Calculated properties

layered α-lithium aluminate | RPA on RPBE's orbitals, for r2SCAN+rVV10's lowest face | surface energy γ (RPA) 1.10 J/m²
AgInTeS (I212121) | r2SCAN+rVV10 | formation energy per atom -0.41 eV per atom
Rb2CeTe3O12 (R-3m) | DFT (r2SCAN) | shear modulus μ 62 GPa | E-modulus 152 GPa
tetragonal Ta-W-Sn compound Ta2WSn (P42/mmc, tetragonal), (2 1 2) surface plane | DFT (r2SCAN) | E_surf 2.52 J/m²
vysotskite (palladium sulfide) | DFT (r2SCAN) (remark: +2.52 eV and +2.85 eV on other faces) | ΔE(O*) − ΔE(CO*) computed with r2SCAN 2.617 eV
tetragonal Sc-Pd compound ScPd8 (I4/mmm, tetragonal) | r2SCAN+rVV10 | ρ_calc 10.99 g/cc | decomposition energy (negative if stable) -13 meV/atom | cohesion energy 4.84 eV per atom | total density of states (TDOS) at E_F 1.11 per eV per atom
Tm4MgRu3 (Im-3m) | DFT (r2SCAN) | volume per atom 19.7 Å3/atom
Ni5Pd7 (C2/m) | DFT (r2SCAN) | magnetic moment per atom 0.57 μB per atom
tetragonal AgZn2AlTe4 (silver zinc aluminum telluride) (I-42m, tetragonal) | HSE06+D3 | calculated electronic band gap 2.21 eV
hexagonal Pr-Mg-In compound PrMgIn (P-62m, hexagonal) | DFT (r2SCAN) | ρ_calc 5.61 g/cc | decomposition energy (negative if stable) -56 meV/atom | total density of states (TDOS) at E_F 0.13 per eV per atom
LuBiS3 (Pnma) | DFT (r2SCAN) | magnetic moment per atom 0.00 μB per atom
triclinic ReAs4 (rhenium arsenide) (P-1, triclinic) | DFT (r2SCAN) | magnetic moment per atom 0.00 μB per atom
orthorhombic Sr-Cu-Au compound Sr3CuAu2 (Cmcm, orthorhombic) | r2SCAN+rVV10 | bulk elastic modulus 40 GPa
tetragonal Rb3Ca2F7 (rubidium calcium fluoride) (I4/mmm, tetragonal) | a learned potential, harmonic, on a structure that the potential relaxed and DFT didn't | frequency of the softest zone-centre optic mode with a machine-learning interatomic potential (negative when imaginary) 44 cm-1 | maximum phonon frequency at Γ from a machine-learned interatomic potential (no NAC) 451 cm-1 | phonon ω_min over cell-doubling q (ML potential, < 0 if imaginary) -47 cm-1 | imaginary soft-mode frequency from an ML potential (most negative value, 0 if none) -47 cm-1 | MLIP maximum phonon frequency 509 cm-1
orthorhombic Y3BiTe2 (yttrium bismuth telluride) (Immm, orthorhombic) | r2SCAN+rVV10 | formation energy per atom -1.43 eV per atom
KP3O8 (P-3), (0001) surface | DFT (r2SCAN) | E_surf 0.37 J/m²
orthorhombic Pb2TiO4 (lead titanium oxide) (Pnma, orthorhombic) | r2SCANh | calculated electronic band gap 3.46 eV
orthorhombic Tm-Y-Pd compound TmYPd (Pnma, orthorhombic), (0 1 0) surface plane | DFT (r2SCAN) | electron work function 3.25 eV
LuFe4Ge2 (Pnnm), no spin | DFT (r2SCAN) | formation energy per atom 0.08 eV per atom
monoclinic Cu(BF4)F (C2/c, monoclinic) | DFT (r2SCAN) | ρ_calc 3.29 g/cc | decomposition energy (negative if stable) -34 meV/atom | cohesion energy 4.60 eV per atom
cubic Sc-Zr-Ag compound Sc2ZrAg (Fm-3m, cubic) | DFT (r2SCAN) | magnetic moment per atom 0.80 μB per atom
trigonal MoGaGe (molybdenum gallium germanide) (P3212, trigonal), (2-1-11) surface plane | DFT (r2SCAN) | E_surf 1.65 J/m²
Mn6Fe7 (R3m), no spin | DFT (r2SCAN) | formation energy per atom 0.70 eV per atom
hexagonal Sc-Fe-Os compound Sc2Fe3Os (P63/mmc, hexagonal) | DFT (r2SCAN) | formation energy per atom -0.26 eV per atom